DFT results

1. Al3PSb2 [P3m1, trigonal], external pressure of 4.5 GPa: PET-OMAD-S (machine-learned potential) cell volume per atom 24 Å³ per atom
2. VBiTe [Pmn21]: DFT (r2SCAN) (remark: not the ground state) cell volume per atom 26 Å³ per atom